DFT results

r²SCAN gives antipolar o-Hf0.25Zr0.75O2 (Pbca) with Ce substituted at 6.25% of the cation sites (σ = 0, single SQS configuration, Zr23Hf7Ce2O64) (remark: not checked against measurements) a relative energy with respect to the ferroelectric Pca2_1 phase of -7.7 meV per formula unit.
r²SCAN predicts that an O atom (bonded to 1 Ga and 3 Zn; 2.95 Å from the defect) at interstitial H (charge -1; as a hydroxyl; nearest metals Zn at 2.4 Å, Zn at 2.4 Å, Zn at 2.6 Å, Ga at 2.7 Å and Ga at 2.8 Å) in non-crystalline In–Ga–Zn oxide with [In]:[Ga]:[Zn] = 1:3:6 (remark: not checked against measurements; a learned potential made the glass; metals trap two of the electrons, and in HSE06 such forms are almost never as stable as charge +1; includes a lasting rearrangement of the glass; without the cell's charged background, about 0.2 eV higher per unit of positive charge; with the core hole its sign may differ) has an initial-state O 1s core-level binding energy shift relative to the O average in the defect-free film of 0.35 eV and an initial-state O 1s core-level shift (CLS) from the same atom's binding energy in the pristine structure of 0.10 eV.
transition-state theory on r2SCAN-D4//PBE0-D3(BJ) predicts that the gas-phase reaction Se(SiMe3)2 + H2O → Se(SiMe3)(OH) + SiHMe3 (remark: not checked against measurements; the barrier from the reactants' complex may be much higher) has a decadic logarithm of the rate per molecule (s⁻¹) at T = 200 °C with 100 Pa of the co-reactant of -37.0, a decadic logarithm of the rate per molecule (s⁻¹) at T = 300 °C with 100 Pa of the co-reactant of -30.0 and a decadic logarithm of the rate per molecule (s⁻¹) at T = 400 °C with 100 Pa of the co-reactant of -25.0.
DD-PBE0 predicts that two H trapped at one O vacancy in amorphous In–Zn–O with an In:Zn cation ratio of 1:1 (averaged over sites) (remark: a learned potential made the glass; not checked against measurements) has a vacancy-filling energy per H relative to H2 gas, with charge 0 empty and 0 filled and the Fermi energy at the conduction-band minimum (negative if favorable) of 0.32 eV and a vacancy-filling energy per H relative to H2 gas, with charge +2 empty and 0 filled and the Fermi energy at the conduction-band minimum (negative if favorable) of 0.31 eV.
r²SCAN gives an O atom (bonded to 1 In, 1 Ga and 2 Zn at 1.92 to 2.11 Å) in low-density non-crystalline InGaZnO4 (mass density 5.24 g/cm³) (defect-free quenched configuration #4) (remark: such values missed their lab check; a learned potential made the glass) a ¹⁷O quadrupole coupling constant (C_Q) of 1.52 MHz and a quadrupole asymmetry parameter η of 0.53.
ωB97X-D3(BJ) gives the product complex of the gas-phase ligand exchange Rh(acac)3 + BH3 → RhH(acac)2 + BH2OC(CH3)(CHC(CH3)(O)) (singlet; acac: acetylacetonate) a Rh–O distance (bond broken in the reaction) of 4.35 Å, a Rh-O MBO (bond broken on reaction) of 0.00, a B–H distance (bond broken in the reaction) of 4.15 Å, a B-H MBO (bond broken on reaction) of 0.00, a Rh-H internuclear distance for the bond formed in going from reactants to products of 1.48 Å and a Mayer bond order of the Rh–H bond formed in the reaction of 0.97.
r2SCAN on HSE06 geometries gives a vacancy of N next to interstitial H in β-Si3N4 (P63/m) (charge -1, spin 1/2, on the N site with 3 Si at a mean 1.74 Å, about C1 symmetry, nucleus: Si with 1 H at 1.71 Å and 3 N at 1.77 to 1.81 Å, 2.93 Å from the atom with the most spin) (remark: this charge is never the stable one) a spin-up minus spin-down electron count in the atom's Voronoi cell of 0.158 electrons.
r2SCAN+rVV10 gives the reaction Hf(py)* + 4 F* → HfF4(py)(g) (py = pyridine) at the added Hf atom (originally bonded to 6 F) on HfF4(100) surface with one added formula unit of HfF4 (1.52 nm² supercell) (remark: not checked against measurements) an E_des of the etch product of 2.75 eV.
r²SCAN gives cleavage through a sheet of Ga on Al sites in the (111) plane of Al (Fm-3m) (3.63 Ga per nm² or 1 per 4 primitive cells of the plane, neutral cell, cut between atomic planes 2.30 Å apart, with Ga in the crystal before cleaving) a net Bader charge of gallium of -0.89 e, a d_min(Ga-Al) of 2.82 Å and a sheet-normal dilatation of 0.02 Å.
ωB97M-V//ωB97X-D3(BJ) predicts that gaseous GeMe3(NHtBu) (name: (tert-butylamino)trimethylgermane) (remark: not checked against measurements) has a vertical ionization energy of 8.08 eV and an adiabatic ionization energy of 7.53 eV.
r2SCAN+rVV10 on rescaled rev-vdW-DF2 geometries predicts that F in place of one Si atom 0.3 Å below the Si-terminated C49-TiSi2(021) surface (axes a < c < b, F relaxes off the site) (remark: the same calculation in rev-vdW-DF2 missed its lab check on pure metals; the real surface would probably be partly covered by its own adatoms) has a substitutional formation energy E_f (μ_F from gaseous HF minus 1/2 H2, μ_Si from bulk solid Si) of -1.07 eV and a ΔE_seg (this site minus the equivalent site at 5.1 Å depth) of -3.16 eV.
ωB97M(2)//PBE0-D3(BJ) predicts that the gas-phase reaction SiCl4 → SiCl3 + Cl has an enthalpy change for the reaction at 298 K of 458.3 kJ mol⁻¹.
optB88-vdW//r2SCAN+rVV10 gives the reaction MoCl5 → MoCl4* + Cl* at a full inhibitor layer of HCOOH (bound by HCOOH → CHO2* + ½ H2; 7.4 per nm²) on clean W(110) (surface cell area 1.48 nm²) (remark: not checked against measurements; the inhibitors move aside, over an unknown barrier) a ΔE, separated reactants → adsorbed products of -1.26 eV.
BEEF-vdW on rev-vdW-DF2 geometries gives an ordered monolayer of the phosphonic acid C8H19O3P (R-PO(OH)2 → RPO3H* + ½ H2, R = octyl) on bare Cu(100) (4.51 molecules per nm², 2 per cell) (remark: not checked against measurements) a per-molecule reaction energy ΔEr (from the uncoated surface and gaseous reactant, ΔEr < 0 favorable) of -1.75 eV and a substrate work function before coating of 4.73 eV.
HSE06 on r2SCAN geometries predicts that an H on metal at an O vacancy holding one H (charge +1) in a-InGaO (In:Ga = 1:1) (remark: such values missed their lab check, which had only other elements; a learned potential made the glass; some sites include a lasting rearrangement of the glass) has an unsigned quadrupolar coupling C_Q of the ²H nucleus, average of 12 sites of 0.068 MHz, a smallest absolute ²H quadrupole coupling constant C_Q among 12 sites of 0.040 MHz, a largest absolute ²H quadrupole coupling constant C_Q among 12 sites of 0.084 MHz, a ²H NQCC (C_Q) magnitude scatter (1σ, N = 12 sites) of 0.015 MHz, a size of the quadrupole coupling C_Q of ²H (mean over the 3 sites where it's bonded to 2 In) of 0.056 MHz and a size of the quadrupole coupling C_Q of ²H (mean over the 7 sites where it's bonded to 1 In and 1 Ga) of 0.075 MHz.
ωB97M-V//ωB97X-D3(BJ) predicts that the gas-phase ion-pair formation e⁻ + GaMe3(NHMe2) → GaMe2(NHMe2)⁺ + CH3⁻ + e⁻ (remark: not checked against measurements) has a thermodynamic threshold (T = 0 K) of 8.04 eV.
harmonic transition-state theory on rev-vdW-DF2 gives the reaction Ru(C2H5)Cp(CO)2* → Ru(cyclo[CCHCHCHCH])(C2H5)(CO)2* + H* on Ru(0001) precovered with 1.3 (Cp) per nm² (1.59 nm² cell) (remark: this method missed its lab check on clean surfaces' barriers; may be too fast, as any rise to the separated fragments isn't counted) a log10 of the forward rate constant in s⁻¹ at 200 °C of 12.1, a log10 of the forward rate constant in s⁻¹ at 300 °C of 12.0, a log10 of the forward rate constant in s⁻¹ at 400 °C of 12.0 and a log10 of the unblocked reaction probability per gas-surface encounter at 300 °C (no blocking by the layer) of 0.0.
HSE predicts that one F atom replacing one O atom in amorphous In-Ga-Zn oxide (In:Ga:Zn atomic ratio 5:1:6) (Fermi level at the conduction-band minimum, relative to ½F2 and ½O2) (remark: a learned potential made the glass; not checked against measurements; some sites trap no further electrons) has a root-mean-square deviation of the formation energy from its site average, charge +1 of 0.28 eV.
HISS + one-dimensional multiphonon theory with HSE06 coupling gives Sc(Ga)-V(N) in alpha-GaN (spin magnetic moments of 0 and 1 μB in charge states +3 and +2, respectively, metastable in charge state +3) (remark: the pair isn't bound at some charges; the repulsion is overstated; such values missed their lab check badly, and real capture can be far faster) a hole capture cross section by direct multiphonon emission at 300 K for the defect in charge state +2 of 3.1e-19 cm².
r²SCAN gives an O atom (bonded to 4 In; 3.86 Å from the defect) at an O vacancy holding one H (charge +1; as H on metal; the missing O was bonded to 3 In and 1 Zn; nearest metals In at 2.1 Å, In at 2.2 Å, Zn at 2.4 Å, In at 2.8 Å and In at 3.4 Å) in non-crystalline In–Ga–Zn oxide with [In]:[Ga]:[Zn] = 10:1:1 (remark: not checked against measurements; a learned potential made the glass; without the cell's charged background, about 0.2 eV higher per unit of positive charge; with the core hole its sign may differ) an initial-state O 1s core-level binding energy shift relative to the O average in the defect-free film of 0.21 eV and an initial-state O 1s core-level shift (CLS) from the same atom's binding energy in the pristine structure of 0.17 eV.
CCSD(T)//PBE0-D3(BJ) gives the gas-phase reaction InMe2(NiPr2) → InMe2 + NiPr2 (remark: not checked against measurements) a BDE at 298 K of 269.2 kJ mol⁻¹.
harmonic transition-state theory on RPBE//rev-vdW-DF2 predicts that the reaction O2* → 2 O* on Si-terminated IrSi(011) (axes b < a < c) (remark: it probably has a faster way to split) has a log10 of the forward rate constant in s⁻¹ at 200 °C of 13.0, a log10 of the forward rate constant in s⁻¹ at 300 °C of 13.0, a log10 of the forward rate constant in s⁻¹ at 400 °C of 13.1, a log10 of the backward rate constant in site⁻¹ s⁻¹ at 300 °C and unit coverages of -5.4 and a base-10 logarithm of the reactive sticking coefficient at 300 °C of 0.0.
PBE0-D3(BJ) gives the gas-phase reaction Te(SMe)2 → Te(SMe) + SMe (remark: not checked against measurements) a BDE at 298 K of 207.8 kJ mol⁻¹ and an entropy change of the reaction at 298 K and 1 bar of 167 J/(mol K).
ωB97M-V//ωB97X-D3(BJ) gives the electron-impact fragmentation of SO3 gas into the cation SO2⁺ and the atomic anion O⁻ (remark: not checked against measurements) a thermodynamic threshold (T = 0 K) of 14.33 eV.